Computed values

Within MS2, PbO-type iron monotelluride is found to have a magnetic moment of 0.97 μB per atom.

Within LAK, orthorhombic tetraindium tritelluride (In4Te3) (No. 58) (remark: it relaxed far from the starting structure) is found to have a computed band gap of 0.64 eV. In the lab, it shows a band gap of 0.48 eV (In4Se3 type, orthorhombic, direct).